Simulation summary

When AuNb$_{5}$ in P$\bar{1}$ is calculated with DFT (PBEsol), the DOS within ~0.4 eV of E$_{F}$ is 0.924 states/eV per atom, the shear modulus (VRH average) is 54.54 GPa, the E$_{Hill}$ is 149.4 GPa, the Voigt-Reuss-Hill Poisson ratio ν$_{VRH}$ is 0.370, the polycrystalline P-wave velocity is 5.020 km/s and the shear sound speed (polycrystalline) is 2.281 km/s.
We ran HISS on AgSr$_{2}$ in Pnma and found that its DOS within ~0.4 eV of E$_{F}$ is 0.661 states/eV per atom.
When D019 InTi$_{3}$ in P6$_{3}$/mmc is calculated with AM05, the DOS within ~0.4 eV of E$_{F}$ is 1.252 states/eV per atom.
We ran PBEsol+SOC on MnGdSi in P4/nmm and found that its DOS within ~0.4 eV of E$_{F}$ is 0.864 states/eV per atom, its maximum site-projected spin moment is 6.861 Bohr magnetons and its largest absolute orbital contribution to an atom's magnetic moment is 0.024 Bohr magnetons.
We ran DFT (PBEsol) on Sn$_{\mathrm{Al}}$ (site 3 of 4) in Al$_{8}$Hf$_{3}$Sc in P3m1 (1 in every 24 substituted) and found that its DOS within ~0.4 eV of E$_{F}$ is 0.399 states/eV per atom.
When O$_{\mathrm{i}}^{×}$ in InCu$_{6}$Ag in P$\bar{6}$m2 (24-site supercell) is calculated with HSE06 hybrid DFT, the DOS within ~0.4 eV of E$_{F}$ is 0.204 states/eV per atom.
When In$_{\mathrm{Si}}$ in Ni$_{3}$RuSi$_{8}$ in Fmmm (1 in every 16 substituted) is calculated with rMS-RPBEl, the DOS within ~0.4 eV of E$_{F}$ is 0.250 states/eV per atom.
We ran OFR2 on L12 Rh$_{3}$V and found that its DOS within ~0.4 eV of E$_{F}$ is 0.721 states/eV per atom.
We ran rev-vdW-DF2 on niobium ditelluride (NbTe$_{2}$) in P6$_{3}$/mmc and found that its DOS within ~0.4 eV of E$_{F}$ is 0.669 states/eV per atom.
When Ta$_{\mathrm{Zr}}$ (15-fold site) in Zr$_{3}$MgN in Cmcm (1 in every 18 substituted) is calculated with r2SCAN meta-GGA, the DOS within ~0.4 eV of E$_{F}$ is 0.597 states/eV per atom.
When diplatinum silicide (Pt$_{2}$Si) in P31m is calculated with HSE12, the DOS within ~0.4 eV of E$_{F}$ is 0.126 states/eV per atom.
When La2PtSe in P63/mmc is calculated with DFT (PBEsol), the DOS within ~0.4 eV of E$_{F}$ is 0.625 states/eV per atom.
When Al$_{\mathrm{In}}$ in In$_{2}$Ti$_{8}$C$_{3}$N$_{3}$ in P$\bar{3}$m1 (Al doping level: 25%) is calculated with DFT (PBEsol), the DOS within ~0.4 eV of E$_{F}$ is 0.336 states/eV per atom.
We ran DFT (PBEsol) on YLa$_{7}$Ge$_{3}$Se$_{5}$ in R3m and found that its DOS within ~0.4 eV of E$_{F}$ is 0.338 states/eV per atom and its formation energy referenced to the R$\bar{3}$m phases of La$_{8}$Ge$_{3}$Se$_{5}$ and Y$_{8}$Ge$_{3}$Se$_{5}$ is 1.666 meV per atom.
We ran HISS on Fe$_{2}$NbTaB$_{2}$ in Amm2 and found that its DOS within ~0.4 eV of E$_{F}$ is 0.196 states/eV per atom, its spin polarization near E$_{F}$ is -11.47 % and its maximum site-projected spin moment is 3.005 Bohr magnetons.
We ran r2SCAN+rVV10 on Cu$_{3}$PtLa$_{4}$ in Pmm2 and found that its DOS within ~0.4 eV of E$_{F}$ is 0.860 states/eV per atom.
We ran WC on Sb$_{\mathrm{Cu}}$ in CuPt$_{7}$ in Fm$\bar{3}$m (1 in every 4 substituted) (remark: doubtful) and found that its DOS within ~0.4 eV of E$_{F}$ is 1.115 states/eV per atom.
We ran HSE12 on N$_{\mathrm{i}}^{×}$ in ZnFe$_{4}$Ta in F$\bar{4}$3m (24-site supercell) and found that its DOS within ~0.4 eV of E$_{F}$ is 0.389 states/eV per atom, its spin polarization near E$_{F}$ is -25.02 %, its total magnetic moment per cell is 37.36 Bohr magnetons and its maximum site-projected spin moment is 3.035 Bohr magnetons.
We ran r2SCAN+SOC on W$_{\mathrm{Ru}}$ in WC-type ruthenium monoboride (1 in every 18 substituted) and found that its DOS within ~0.4 eV of E$_{F}$ is 0.320 states/eV per atom.
We ran OFR2 on AlAu$_{2}$Ti in Fm$\bar{3}$m and found that its DOS within ~0.4 eV of E$_{F}$ is 0.600 states/eV per atom.
We ran r2SCAN-L on Ga$_{2}$Co$_{3}$Fe$_{3}$ in Pmmm and found that its DOS within ~0.4 eV of E$_{F}$ is 0.629 states/eV per atom, its spin polarization near E$_{F}$ is -32.26 % and its maximum site-projected spin moment is 2.764 Bohr magnetons.
When v$_{\mathrm{Ti}}^{×}$ in Al$_{2}$Ti$_{6}$N in Fm$\bar{3}$m (36-site supercell) is calculated with DFT (PBEsol), the DOS within ~0.4 eV of E$_{F}$ is 1.024 states/eV per atom.
When AuPtCu$_{7}$ in Imm2 is calculated with r2SCAN meta-GGA, the DOS within ~0.4 eV of E$_{F}$ is 0.293 states/eV per atom and the formation energy referenced to the Immm phases of Pt$_{8}$Au and Cu$_{8}$Au is -73.87 meV per atom.
We ran SCAN+rVV10 on In$_{4}$ZnPd in P4/mmm and found that its DOS within ~0.4 eV of E$_{F}$ is 0.312 states/eV per atom.